Simulation summary

According to LAK, tetragonal Zr2SiGeO8 (space group No. 119) (remark: doubtful: it includes the strain energy of another functional's geometry) has a mixing enthalpy with respect to I41/amd ZrSiO4 and I41/amd ZrGeO4 of 7.136 meV per atom.